Calculated properties

| Formula | Case | Theory | Remark | Change in adsorption energy relative to the clean surface (positive = weaker binding) [eV] |
|---|---|---|---|---|
| HI adsorbed on the mixed aluminum/scandium-terminated (111) face of Al3Sc already covered with 6.0 iodine atoms per square nanometer | supercell area of 1.16 nm² | RPBE//rev-vdW-DF2 | the same calculation in rev-vdW-DF2 missed its lab check on clean surfaces; it binds differently on the clean surface | 0.14 |
| CH2OH_ad on the ruthenium (10-15) facet already bearing Cp ligands at a surface density of 1.8 nm⁻² | supercell area of 1.69 nm² | r2SCAN+rVV10//rev-vdW-DF2 | the same calculation in rev-vdW-DF2 missed its lab check on clean surfaces; the clean surface's cell may differ in width | 0.39 |
| MoF6 adsorbate on a tetragonal MoSi2(112) slab with Si termination and a pre-existing Cl adlayer of 6.5 atoms nm⁻² | supercell area of 1.24 nm² | rev-vdW-DF2 | this method missed its lab check on clean surfaces; the surface itself rearranges; the layer rearranges into a higher form than its reference, and a lower one may exist; a ligand has nearly left the adsorbed molecule; may include a further rebuilding of the surface | 1.49 |
| (CH3)3CNH2 on the Ir(111) surface at a hexafluoroacetylacetonate precoverage of 1.9 nm⁻² | 1.61 nm² cell, hfac: hexafluoroacetylacetonate | optB88-vdW//rev-vdW-DF2 | the same calculation in rev-vdW-DF2 missed its lab check on clean surfaces; the clean surface's cell may differ in width | -0.48 |
| SiH2Cl2 adsorbed on Si-terminated Mo3Si(110) precovered with 3.7 N(CH3)2 per nm² | 1.35 nm² cell | RPBE//rev-vdW-DF2 | the same calculation in rev-vdW-DF2 missed its lab check on clean surfaces; the layer rearranges into a higher form than its reference, and a lower one may exist; an adsorbed state may be short-lived; the search may have missed a lower arrangement of the layer | 0.52 |
| Ti(N(CH3)2)3Cp adsorbed on Si-terminated C54-TiSi2(111) precovered with 13.2 H per nm² | supercell area of 1.82 nm² | RPBE//rev-vdW-DF2 | the same calculation in rev-vdW-DF2 missed its lab check on clean surfaces; the search may have missed a lower arrangement of the layer; may include a further rebuilding of the surface; it binds differently on the clean surface | -0.06 |
| SiH3N(CH3)2 adsorbate on delta-Ni2Si(100) indexed with b < a < c, Ni termination, precovered with Si at 13.4 nm⁻² | supercell area of 1.05 nm² | optB88-vdW//rev-vdW-DF2 | the same calculation in rev-vdW-DF2 missed its lab check on clean surfaces; the surface itself rearranges; an adsorbed state may be short-lived; it may split as it lands; the clean surface was searched harder than the layer; it binds differently on the clean surface | 1.20 |
| CCHCHCHCC/WSi2(112) adsorption system (tetragonal phase, Si-terminated, 14.5 Si/nm² preadsorbed) | supercell area of 1.24 nm² | r2SCAN+rVV10//rev-vdW-DF2 | the same calculation in rev-vdW-DF2 missed its lab check on clean surfaces; the surface itself rearranges; the layer rearranges into a higher form than its reference, and a lower one may exist; the search may have missed a lower arrangement of the layer; the clean surface was searched harder than the layer | 0.32 |
| Ni(acac)2 adsorbed on Al/Ni-terminated NiAl(110) precovered with 1.2 acac per nm² | 1.64 nm² cell, acac: acetylacetonate | r2SCAN+rVV10//rev-vdW-DF2 | the same calculation in rev-vdW-DF2 missed its lab check on clean surfaces | -0.05 |
| SiH3N(CH3)2 adsorbed on Si-terminated NbSi2(10-12) precovered with 13.7 Si per nm² | 1.53 nm² cell | RPBE//rev-vdW-DF2 | the same calculation in rev-vdW-DF2 missed its lab check on clean surfaces; the surface itself rearranges; an adsorbed state may be short-lived; it may split as it lands; the layer has a lower arrangement that the search missed; it binds differently on the clean surface | 0.59 |
| HF on Ru/Si-terminated CsCl-type RuSi(110) precovered with 14.4 F atoms per square nanometre | supercell area of 0.97 nm² | r2SCAN+rVV10//rev-vdW-DF2 | the same calculation in rev-vdW-DF2 missed its lab check on clean surfaces; the surface itself rearranges; the layer rearranges into a lower form than its reference; an adsorbed state may be short-lived; the layer has a lower arrangement that the search missed; the search may have missed a lower arrangement of the layer; may include a further rebuilding of the surface; the layer is metastable; it binds differently on the clean surface | -0.30 |
| N adsorbed on the Rh(111) surface with 1.9 preadsorbed EtCp ligands per nm² | supercell area of 1.57 nm² | rev-vdW-DF2 | this method missed its lab check on clean surfaces; the clean surface's cell may differ in width | 0.05 |
| SiH3N(CH3)2 adsorbed on Si-terminated IrSi(011) (axes b < a < c) precovered with 3.8 N(CH3)2 per nm² | 1.57 nm² cell | RPBE//rev-vdW-DF2 | the same calculation in rev-vdW-DF2 missed its lab check on clean surfaces; the layer rearranges into a higher form than its reference, and a lower one may exist; it may split as it lands; a pose with a barely broken bond is lower; an adsorbed state may be short-lived | 2.02 |
| H/CoSi(100) (Co/Si termination, P precoverage 5.1 nm⁻²) | supercell area of 1.56 nm² | optB88-vdW//rev-vdW-DF2 | the same calculation in rev-vdW-DF2 missed its lab check on clean surfaces; the clean surface's cell may differ in width | 0.04 |
| NH3 on acac-precovered Mo(110) (1.7 acac/nm²) | 1.75 nm² cell, acac: acetylacetonate | optB88-vdW//rev-vdW-DF2 | the same calculation in rev-vdW-DF2 missed its lab check on clean surfaces; the search may have missed a lower arrangement of the layer; the clean surface's cell may differ in width | 0.19 |
| Ru(tmm)(CO)3 adsorbed on Al-terminated RuAl(100) precovered with 22.3 Ru per nm² | 1.61 nm² cell, tmm: trimethylenemethane | RPBE//rev-vdW-DF2 | the same calculation in rev-vdW-DF2 missed its lab check on clean surfaces; an adsorbed state may be short-lived; it may split as it lands; the search may have missed a lower arrangement of the layer; it binds differently on the clean surface | -2.75 |